{"compound": "extra La atom in organosilicate glass (SiCOH) with one methyl group to three Si", "system": "charge 0, mean over cells' lowest sites", "method": "DFT-r2SCAN", "remark": "the glass is a bond-switching model", "Bader charge of La [e]": 2.06, "net magnetic moment (spin) [μ_B]": 1}
{"compound": "Cu", "space_group": "Fm-3m", "system": "La on Cu's site at the top of the slip by 1/2[1-10] on (110)", "method": "DFT-r2SCAN", "QTAIM charge of La in the site adjacent to the fault plane [e]": 1.23, "shortest interatomic distance from La at the site adjacent to the fault plane (closest site) [angstrom]": 2.583, "net atomic charge of La from Bader analysis, far from the fault [e]": 1.10, "distance between La and its closest neighboring atom, far from the fault [angstrom]": 2.689, "V_rel (far from the fault) [Å³]": 22.1}